Compound & Space group & Functional & Formation energy [eV per atom] \\
\hline
orthorhombic Ca$_2$Mg$_3$Zn$_4$ & Cmce & r2SCAN meta-GGA & -0.16 \\
tetragonal V$_2$CuAl & P4/mmm & r2SCAN meta-GGA & -0.23 \\
orthorhombic K$_2$Cu$_2$Br$_5$ & Ima2 & r2SCAN+rVV10 & -1.09 \\
rhombohedral LiSnCl$_3$ & R3c & r2SCAN+rVV10 & -1.56 \\
orthorhombic ordered Hf$_{0.6}$Zr$_{0.4}$ & Cmcm & r2SCAN meta-GGA & 0.01 \\
monoclinic Na$_3$LiBi$_2$O$_6$ & C2/m & r2SCAN meta-GGA & -1.46 \\
NdZn2 & Imma & r2SCAN meta-GGA & -0.41 \\
cubic Ni$_8$FeS$_8$ & Fm$\bar{3}$m & r2SCAN meta-GGA & -0.46 \\
orthorhombic Eu$_3$GeO$_5$ & Cmc2$_1$ & r2SCAN meta-GGA & -2.73 \\
monoclinic MgPbAt$_4$ & C2/m & r2SCAN+rVV10 & -0.75 \\
hexagonal Cs$_4$Li$_2$BiSb & P$\bar{6}$m2 & r2SCAN+rVV10 & -0.54 \\
KSr2Nb3O9 & P-3m1 & r2SCAN meta-GGA & -3.03 \\